Calculated properties

1. MeSO3H adsorbed on hydroxylated anatase TiO2(001), with 4.7 terminal OH per nm², coverage 0.78 per nm², reacted: split into CH3SO3 (on Ti) and H (on O), 1 O-H bond opened: HSE06-D3//r²SCAN+rVV10 (remark: not checked against measurements; the real surface's reconstruction is left out; other products may be lower) reactive adsorption energy from the gas (negative if exothermic) -1.54 eV
2. a parallel bilayer of InSe in AbbA BccB stacking, sites lettered from the bottom, anions in capitals: r²SCAN+rVV10 interlayer spacing between the facing atomic planes 3.121 Å, interlayer shear mode of rigid layers 12.7 cm-1, interlayer breathing mode of rigid layers 22.9 cm-1
3. titanium disilicide (TiSi<sub>2</sub>) (No. 70), V_TiV_Si, with a the shortest axis and c the longest: DFT-PBEsol (remark: the same calculation in r2SCAN missed its lab check on diffusion in compounds; a lower path may exist) migration barrier (along a) 1.47 eV, activation energy of diffusion, formation plus migration (along a, stoichiometric crystal at 300 °C) 6.19 eV, migration barrier (along b) 1.47 eV, activation energy of diffusion, formation plus migration (along b, stoichiometric crystal at 300 °C) 6.19 eV, migration barrier (along c) 1.47 eV, activation energy of diffusion, formation plus migration (along c, stoichiometric crystal at 300 °C) 6.19 eV
4. gas-phase reaction Rh(EtCp)(C2H4)2 → Rh(EtCp)(C2H4) + C2H4: a collision-limit estimate on ωB97M-V//PBE0-D3(BJ) (remark: not checked against measurements) log10 of an upper bound on the high-pressure rate constant in s⁻¹ (200 °C) 1.5, log10 of an upper bound on the high-pressure rate constant in s⁻¹ (300 °C) 4.5, log10 of an upper bound on the high-pressure rate constant in s⁻¹ (400 °C) 6.6
5. reaction MoI<sub>2</sub>* + H* → MoI* + HI* on Si-terminated Mo<sub>3</sub>Si(110): optB88-vdW//rev-vdW-DF2 (remark: the same calculation in rev-vdW-DF2 missed its lab check; probably too high; only an estimate, as no saddle converged) activation barrier from the separately adsorbed reactants 1.69 eV
6. gaseous ZrCl4(OMe2), name: tetrachloro(dimethyl ether)zirconium: B2GP-PLYP-D3(BJ)//ωB97X-D3(BJ) (remark: not checked against measurements) vertical ionization energy 10.91 eV, adiabatic ionization energy 9.76 eV, vertical electron affinity 0.72 eV, adiabatic electron affinity 1.16 eV, anion vertical detachment energy 1.50 eV
7. substitutional F on the O site in amorphous Ga-Zn-O (Ga:Zn = 1:2), at an O site originally bonded to Ga at 1.86 Å, Ga at 1.87 Å, Zn at 2.00 Å: HISS (remark: a learned potential made the glass; not checked against measurements; one site in one model) reaction energy of filling the O vacancy (negative if favourable) (from ½F2, charge 0 when empty and +1 when filled, Fermi level at the conduction band minimum) -3.82 eV, reaction energy of filling the O vacancy (negative if favourable) (from ½F2, charge +2 when empty and +1 when filled, Fermi level at the conduction band minimum) -5.16 eV
8. decomposition of adsorbed CH2CNC to adsorbed CH2C and adsorbed CN on the Co(0001) surface: optB88-vdW//rev-vdW-DF2 (remark: not checked against measurements) reaction energy (each species adsorbed separately) -0.85 eV